The (010) surface of RbLiZn3O4 in Cm was studied in r2SCAN, where its IP equals 4.99 eV.
NiPdSi2 in Pmc21 was studied in r2SCAN+rVV10, where its calculated density equals 6.95 g/cm3, its E_compound − E_competing phases equals 30 meV per atom, its atomisation energy per atom equals 5.24 eV per atom and its density of states at the Fermi level equals 0.25 per eV per atom.
Within r2SCAN, Sc₅Si₄ in #92 is found to have a mean atomic volume of 18.9 Å³/atom.
Within anisotropic Eliashberg theory in r2SCAN, Na₃BaGe₃ in #176 is found to have an anisotropic Eliashberg T_c (r2SCAN, with any spin-orbit correction) of 1.7 K.
Within r2SCAN+rVV10, LiZn₂InS₄(001) surface in #121 is found to have an E_surf of 0.86 J m-2.
ZnMnSi₂O₆ in #15 was studied in HSE06, on the structure from r2SCAN, of the electrons alone, at long wavelengths, where its linear birefringence equals 0.030 and its real part of the refractive index equals 1.742.
AgMgInSe₃ in #8 was studied in ensemble Monte Carlo (on r2SCAN's valleys corrected by HSE06), where its percentage fall in electron velocity from its maximum on doubling the field equals 27 %, its peak drift velocity v_p of electrons equals 1.79 10⁷ cm/s, its E-field to attain 90% of max. electron velocity equals 22 kV/cm, its μ_e along the field (Monte Carlo) equals 910 cm2/V·s, its field E_p at the maximum of the electron velocity-field characteristic equals 30 kV/cm and its electron ⟨E⟩ at 100 kV/cm equals 0.867 eV.
MgCdSn₂P₄ in #82 was studied in HSEsol, where its calculated minimum direct energy gap equals 1.72 eV, its calculated E_g^SOC equals 1.70 eV, its calculated density equals 4.20 g/cm3 and its E_compound − E_competing phases equals 6 meV per atom.